| crystal | case | functional | remark | impurity segregation energy from substitutional solution in bulk rhodium, energetically most favourable site (negative if bound) [eV] |
|---|---|---|---|---|
| sigma-5 (310)[001] symmetric tilt grain boundary in fcc Rh with W impurity | 1 solute atom per 0.91 nm² | r2SCAN meta-GGA | this method missed its lab check | -0.23 |